HfPt2S2Se4 in C2/m, two-dimensional crystal, 2 layers | HSE06+D3 | ionization potential: 6.00 eV
VAlO3 in P2_1/m, (1 0 0) facet, 19.6 Å film | HISS (remark: not the ground state) | ionization potential: 7.21 eV
zircon-type YbVO4, (1 1 0) facet, 9.9 Å film | DFT-r2SCAN (remark: doubtful; 4f levels left out) | ionization potential: 8.01 eV
NaHgF3 in R3c, (11-20) facet, 8.8 Å film | DFT-r2SCAN | ionization potential: 7.54 eV
BaCaZnAs2 in Cmc2_1, (1 1 0) facet, 12.5 Å film | DFT-PBEsol | ionization potential: 2.90 eV
ordered PbSnS1.5Te0.5 in P-1, (1 0 0) facet, 13.8 Å film | HISS (remark: doubtful: the cells may differ in a second way, such as a distortion that only some of them made, so their differences needn't come from the stated change) | ionization potential: 5.47 eV
ordered In0.2Al0.8As0.8Sb0.2 in R3m, (11-20) facet, 8.3 Å film | DFT-HSE06 | ionization potential: 5.55 eV
Al5NAs4 in Cm, (0 1 0) facet, 3.8 Å film | DFT-PBEsol | ionization potential: 5.62 eV
LuTlPo2 in R-3m, (11-20) surface, 8.8 Å film | WC | ionization potential: 4.45 eV
Ag2Zn2TeO6 in C2/m, (0 1 0) facet, 4.6 Å film | DFT (LDA) | ionization potential: 5.67 eV
MgWO4 in C2/c, sheet, 2 layers | HSEsol | ionization potential: 9.59 eV
ordered Sn0.5Ge0.25Si0.25 in P2_1/m, (0 1 0) facet, 4.3 Å film, hydrogen-capped | WC | ionization potential: 4.84 eV
rutile SnO2, (1 0 1) facet, 10.7 Å film | HSEsol | ionization potential: 8.36 eV [measured: SnO2 (P42/mnm): ionisation energy 7.9 eV]
Sr4CaO5 in I4/m, (110) surface, 22.6 Å film | DFT-r2SCAN | ionization potential: 3.52 eV
Mg3BN3 in P63/m, (0001) surface, 6.7 Å film | WC | ionization potential: 4.90 eV
BaCuBSe3 in C2/m, (100) surface, 5.1 Å film | HSE12s+SOC | ionization potential: 4.63 eV
ordered Cs0.2Rb0.8Br in Immm, (1 0 0) facet, 9.8 Å film | DFT (LDA) | ionization potential: 5.61 eV
MgBiO3 in R-3, (11-20) facet, 8.4 Å film | HISS+SOC | ionization potential: 7.03 eV
MgCdHgTe3 in Cm, (010) surface, 4.6 Å film | HSEsol | ionization potential: 5.96 eV
SiTe in C2, two-dimensional crystal, 1 layer | r2SCAN+rVV10 | ionization potential: 4.35 eV
ordered In0.6Al0.4Sb in R3m, (11-20) facet, 9.0 Å film | DFT-PBEsol | ionization potential: 4.73 eV
H4NI in P4/nmm, two-dimensional crystal, 1 layer | rVV10 | ionization potential: 6.67 eV
BiAlTe3 in P21/m, (010) surface, 12.4 Å film | DFT-PBEsol | ionization potential: 5.14 eV
NaPSe3 in C2/m, (1 1 0) facet, 12.0 Å film | DFT-PBEsol | ionization potential: 5.31 eV
In2AlAs3 in C222_1, (1 1 0) facet, 16.9 Å film | DFT-PBEsol | ionization potential: 4.72 eV
Zn2TaN3 in Cmc2_1, (1 0 0) facet, 9.7 Å film | DFT-r2SCAN | ionization potential: 5.81 eV
Ga4AlN2P3 in R3m, (11-20) facet, 3.6 Å film | SCAN+rVV10 | ionization potential: 6.00 eV
delafossite ScCuO2 in R-3m, (11-20) surface, 9.6 Å film | DFT-HSE06 | ionization potential: 5.04 eV
Mg2CdS2Se in Cmc2_1, (0 1 0) facet, 10.7 Å film | DFT (LDA) | ionization potential: 6.34 eV
Sn2NiF6, Ga atom occupying a Ni lattice site (GaNi) in a sheet, 1 in 4 | DFT-HSE06 | ionization potential: 4.22 eV
NbSn3S8, two-dimensional crystal | DFT-r2SCAN (remark: doubtful: the k-points may have missed a band edge, or a crossing of bands) | ionization potential: 5.82 eV
CoTeI in C2/m, two-dimensional crystal, 1 layer | TM | ionization potential: 4.98 eV